Task: estimate the PET-OMat-S (machine-learned potential) result for orthorhombic MoIrO₅ in Amm2, orthorhombic.
Answer: GH 80.05 GPa and VRH-averaged elastic modulus E 209.2 GPa

Q: What does PBE+D3(BJ) give for 1T-SnSSe?
A: The GH is 21.23 GPa, the VRH-averaged elastic modulus E is 52.95 GPa, the single-crystal elastic constant C12 is 30.54 GPa, the single-crystal elastic constant C13 is 15.45 GPa and the single-crystal elastic constant C33 is 31.06 GPa.

Task: estimate the PET-OMat-S (machine-learned potential) result for orthorhombic VTiSi₄ in F222, orthorhombic.
Answer: GH 119.5 GPa and VRH-averaged elastic modulus E 286.1 GPa

Q: What does PET-MAD-S 1.6 (machine-learned potential) give for orthorhombic RuSe₂ in Pnnm, orthorhombic (lattice parameters set to FeSe₂ values)?
A: The GH is 115.6 GPa and the VRH-averaged elastic modulus E is 298.6 GPa.

Q: What does MACE-MPA-0 (machine-learned potential) give for cubic Pb₃Ca in Pm3̄m, cubic (lattice parameters set to LaPb₃ values)?
A: The GH is 14.70 GPa, the VRH-averaged elastic modulus E is 38.69 GPa, the single-crystal elastic constant C11 is 49.39 GPa, the single-crystal elastic constant C12 is 27.74 GPa, the single-crystal elastic constant C44 is 18.05 GPa and the isotropic Poisson ratio (VRH) is 0.316.

Task: estimate the SevenNet-0 (machine-learned potential) result for cubic PbCl₂ in Fm3̄m, cubic.
Answer: GH 9.13 GPa, VRH-averaged elastic modulus E 25.06 GPa, single-crystal elastic constant C11 58.71 GPa, single-crystal elastic constant C12 19.81 GPa, single-crystal elastic constant C44 5.20 GPa and isotropic Poisson ratio (VRH) 0.373
Experimentally, PbCl2 (orthorhombic, Pnma) has a shear modulus of 10.24 GPa (298 K, Hill average of single-crystal constants, Brillouin scattering elastic constants) and a Poisson's ratio of 0.342 (298 K, Hill average of single-crystal constants, Brillouin scattering elastic constants).

Task: estimate the SevenNet-l3i5 (machine-learned potential) result for orthorhombic ZnPtMg in Imma, orthorhombic.
Answer: GH 35.82 GPa and VRH-averaged elastic modulus E 97.79 GPa

Task: estimate the SevenNet-l3i5 (machine-learned potential) result for tetragonal Co₂MoVSi₂ in P4̄m2, tetragonal.
Answer: GH 47.63 GPa, VRH-averaged elastic modulus E 132.0 GPa, single-crystal elastic constant C11 263.4 GPa, single-crystal elastic constant C12 152.7 GPa, single-crystal elastic constant C13 159.8 GPa and single-crystal elastic constant C33 257.6 GPa